{"formula": "NbCo2Cu", "sg": "Fm-3m", "case": "Ag substituting for Cu, 1 in 8", "xc": "LAK", "remark": "doubtful: it includes the strain energy of another functional's geometry", "substitution energy E_sub [eV]": 1.28}